{"formula": "interfacial Ca at coincident Cu(111)/Ru(0001)", "case": "interfacial solute density of one atom per 0.72 nm², 13:12 surface cells in coincidence at 16.1°, ruthenium layer strained by -2.7% and -2.7%", "xc": "r2SCAN", "remark": "this method missed its lab check; an idealized interface, with no sites tried inside the Ru; the conductor would break within itself first", "Rice-Wang embrittlement energy per solute atom, signed negative for embrittlers and positive for cohesion enhancers, solute ending up on the Cu fracture surface [eV]": -1.89, "ΔW_sep per unit area, solute staying with the Cu slab on separation [J m⁻²]": -0.42}
{"formula": "Sn substituting for Al at the Σ5 (310)[001] symmetric tilt grain boundary in CsCl-type RhAl", "case": "one solute atom per 0.84 nm²", "xc": "r2SCAN", "remark": "not checked against measurements", "Rice-Wang change in work of separation per solute atom, solute left in its as-cleaved position (negative if embrittling) [eV]": -0.02, "change in work of separation per area, solute retained at the site exposed by cleavage [J m⁻²]": 0.00, "segregation energy at the free surface without solute redistribution after cleavage, zero at a substitutional site in bulk RhAl (negative = segregates) [eV]": -1.61}
{"formula": "silver at the coincidence-lattice interface of ruthenium (0001) with the nitrogen-terminated (111) face of TiN", "case": "one impurity atom per 1.01 nm², near-coincidence match of 16:13 surface cells, in-plane rotation 13.9°, misfit accommodated by straining TiN 0.3% and 0.3%", "xc": "PBEsol", "remark": "the same calculation in r2SCAN missed its lab check; an idealized interface, with no sites tried inside the TiN", "Rice-Wang strengthening energy per solute atom (positive = strengthening, negative = embrittling), solute remaining on the TiN surface [eV]": -0.80}
{"formula": "lead at the Σ9 (114)[1-10] symmetric tilt grain boundary in bcc molybdenum", "case": "1 solute atom per 0.84 nm²", "xc": "RPBE", "remark": "only its sign in r2SCAN was checked against measurements", "Rice-Wang change in work of separation per solute atom, solute left in its as-cleaved position (negative if embrittling) [eV]": -1.72}
{"formula": "interfacial Cr at coincident Ru(0001)/TaN(0001) (WC type, Ta-terminated)", "case": "one impurity atom per 1.01 nm², near-coincidence match of 16:13 surface cells, in-plane rotation 13.9°, misfit accommodated by straining TaN 2.2% and 2.2%", "xc": "PBEsol", "remark": "the same calculation in r2SCAN missed its lab check; an idealized interface, with no sites tried inside the TaN; the conductor would break within itself first", "Rice-Wang embrittlement energy per solute atom, signed negative for embrittlers and positive for cohesion enhancers, solute ending up on the Ru fracture surface [eV]": -0.36}
{"formula": "Nb segregant at the N-terminated Mo(110)/WC-type TaN(0001) coincidence interface", "case": "one impurity atom per 1.05 nm², near-coincidence match of 15:14 surface cells, in-plane rotation 0.4°, misfit accommodated by straining TaN 1.4% and -0.7%", "xc": "PBEsol", "remark": "the same calculation in r2SCAN missed its lab check; an idealized interface, with no sites tried inside the TaN; the fracture surfaces are metastable", "Rice-Wang embrittlement energy per solute atom, signed negative for embrittlers and positive for cohesion enhancers, solute ending up on the Mo fracture surface [eV]": 0.34}
{"formula": "RuAl(110)/O-terminated α-quartz SiO2(0001) coincidence interface with Mn substituted on Ru sites", "case": "one impurity atom per 1.26 nm², near-coincidence match of 10:6 surface cells, in-plane rotation 0°, misfit accommodated by straining SiO2 1.1% and -1%", "xc": "RPBE", "remark": "the same calculation in r2SCAN missed its lab check; an idealized interface, with no sites tried inside the SiO2; the partner has distorted; the host has moments that may be an artifact; the interface was relaxed in a higher electronic state; the conductor would break within itself first; the fracture surfaces are metastable; the bare oxygen-rich face may have a lower form", "Rice-Wang strengthening energy per solute atom (positive = strengthening, negative = embrittling), solute remaining on the RuAl surface [eV]": 0.49}
{"formula": "B segregated at the Σ5 (210)[001] symmetric tilt grain boundary in bcc W", "case": "1 solute atom per 0.90 nm²", "xc": "PBEsol", "remark": "only its sign in r2SCAN was checked against measurements; may depend strongly on the coverage; the fracture surfaces are metastable", "Rice-Wang change in work of separation per solute atom, solute left in its as-cleaved position (negative if embrittling) [eV]": 0.61}
{"formula": "Cl_Ti at the coincidence-site interface between C54 TiSi2(001) and wz-AlN(000-1) terminated by N", "case": "1 solute per 0.79 nm², 4:9 surface-cell coincidence, twist 0.1°, AlN strain 2.5% and 1.9%, axes set so that a < b < c", "xc": "PBEsol", "remark": "the same calculation in r2SCAN missed its lab check; an idealized interface, with no sites tried inside the AlN; may depend strongly on the coverage; the conductor would break within itself first; the fracture surfaces are metastable", "Rice-Wang strengthening energy per solute atom (positive = strengthening, negative = embrittling), solute remaining on the TiSi2 surface [eV]": -4.05}
{"formula": "V at the coincidence interface of Mo(001) with TiN(001)", "case": "one solute atom per 0.79 nm², matched at 8:9 surface cells, rotated by 45°, TiN strained by -0.7% and -0.7%", "xc": "RPBE", "remark": "the same calculation in r2SCAN missed its lab check; an idealized interface, with no sites tried inside the TiN", "Rice-Wang embrittlement energy per solute atom, signed negative for embrittlers and positive for cohesion enhancers, solute ending up on the Mo fracture surface [eV]": 0.13}
{"formula": "Mn-doped coincidence interface between Ru(0001) and Ti(0001)", "case": "interfacial solute density of one atom per 1.01 nm², 16:13 surface cells in coincidence at 13.9°, titanium layer strained by 2.2% and 2.2%", "xc": "r2SCAN", "remark": "this method missed its lab check; an idealized interface, with no sites tried inside the Ti; the conductor would break within itself first", "Rice-Wang embrittlement energy per solute atom, signed negative for embrittlers and positive for cohesion enhancers, solute ending up on the Ti fracture surface [eV]": 0.60, "ΔW_sep per unit area, solute staying with the Ti slab on separation [J m⁻²]": 0.09}
{"formula": "Ni at the coincidence interface of Cu(001) with TiN(001)", "case": "one solute atom per 0.83 nm², matched at 13:9 surface cells, rotated by 33.7°, TiN strained by 1.5% and 1.5%", "xc": "r2SCAN", "remark": "this method missed its lab check; an idealized interface, with no sites tried inside the TiN", "Rice-Wang strengthening energy per solute atom (positive = strengthening, negative = embrittling), solute remaining on the TiN surface [eV]": 1.78, "areal change in work of separation caused by the solute (negative if embrittling), solute on the TiN fracture surface [J m⁻²]": 0.34}